First-principles data

LiRhTe4 (No. 14) by r2SCAN meta-GGA => volume 24.9 Å³ per atom
Na6MgO4 (P63mc) by r2SCAN meta-GGA => volume 13.1 Å³ per atom
CrAl4 (No. 87) by r2SCAN meta-GGA => heat of formation -0.10 eV per atom [measured: CrAl4 (ε): formation enthalpy -85.9 kJ/mol]
ordered Rb0.5Na2.5As (No. 164) by r²SCAN+rVV10 => calculated VBM–CBM gap 0.19 eV
LiCoPO4 (Cc), element: Li by r²SCAN+U => energy above hull (E_hull) of the Li-free host framework 65 meV atom⁻¹
LuRh3B2 (No. 191) by r2SCAN meta-GGA => shear elastic modulus 115.1 GPa, Young's modulus E 296 GPa
NeCoF3 (No. 127) by r²SCAN+U => heat of formation -1.68 eV per atom
Ba3WO6 (No. 148) by r2SCAN meta-GGA => mass density 6.77 g/cc, E_hull (compound itself excluded from the hull) 31 meV atom⁻¹, cohesive energy 6.02 eV per atom
RbNbV2O8 (No. 62) by r²SCAN+rVV10 => calculated VBM–CBM gap 2.83 eV
NaWF6 (Immm) by r²SCAN+U => mass density 3.68 g/cc, E_hull (compound itself excluded from the hull) -30 meV atom⁻¹
InOH (Pmn21) by HSE06 hybrid DFT => calculated min. direct gap 1.39 eV
NaMnZr2F11 (C2/m) by DFT (PBE) => magnetic moment 0.00 Bohr magnetons per atom
Zr4NiPd (No. 97) by r2SCAN meta-GGA => mass density 7.62 g/cc, E_hull (compound itself excluded from the hull) 16 meV atom⁻¹, cohesive energy 5.63 eV per atom, electronic density of states at the Fermi level N(E_F) 1.01 per eV per atom
Mn3O(CN2)2 (No. 160) by r2SCAN meta-GGA => heat of formation -0.59 eV per atom
KAu3S2 (No. 164) by r2SCAN meta-GGA => magnetic moment 0.00 Bohr magnetons per atom
CsBaCo4As4 (Cmmm) by r2SCAN meta-GGA => mass density 6.49 g/cc, E_hull (compound itself excluded from the hull) 28 meV atom⁻¹, cohesive energy 3.78 eV per atom, electronic density of states at the Fermi level N(E_F) 0.48 per eV per atom
InS (No. 140) by r²SCAN+rVV10 => mass density 4.91 g/cc, E_hull (compound itself excluded from the hull) 132 meV atom⁻¹, cohesive energy 3.44 eV per atom [measured: InS (Pnnm): density 5.18 g/cm³]
Nb6Zn7 (R-3m), no spin by r2SCAN meta-GGA => volume 15.4 Å³ per atom
Sr3Mn2Cu2As4 (No. 71) by r2SCAN meta-GGA => heat of formation -0.83 eV per atom
Li4NF (No. 125) by HSE06 hybrid DFT => calculated min. direct gap 3.06 eV, mass density 1.80 g/cc, E_hull (compound itself excluded from the hull) 33 meV atom⁻¹
Na2MnO2 (No. 2) by r2SCAN meta-GGA => heat of formation -1.62 eV per atom
Fe2Br5F (No. 15) by r²SCAN+U+rVV10 => largest altermagnetic band splitting 0.19 eV, average AM spin splitting 0.036 eV, E(lowest non-altermagnetic order) − E(lowest altermagnetic order) 3.2 meV per magnetic atom
Li2NiTiO4 (No. 10) by r²SCAN+U => mass density 4.27 g/cc, E_hull (compound itself excluded from the hull) 38 meV atom⁻¹
CaPdO3 (No. 148) by r²SCAN+rVV10 => magnetic moment 0.00 Bohr magnetons per atom